Calculated properties

r2SCAN meta-GGA predicts that a neutral B interstitial in LaAl4 (I4/mmm) (25-atom cell, La-rich) has a formation energy of 1.85 eV.
r2SCAN+D3(BJ) gives a neutral Ag-on-Zn antisite defect in ZnAg₂La (R3̄m) (32-atom cell) a density of states within about 0.4 eV of the Fermi level of 0.626 states/eV per atom.
r2SCAN+rVV10 predicts that CdZnSnCaO₄ (Pm) (remark: doubtful: it includes the strain energy of another functional's geometry) has an energy of mixing from CaSnZn2O4 and CaSnCd2O4 in the Pmm2 structure of -39.13 meV/atom.
HSE06 hybrid DFT predicts that the (0001) facet of Mo₄Ta₃ (R3̄m) (6.5 Å film) has a work function of 3.64 eV.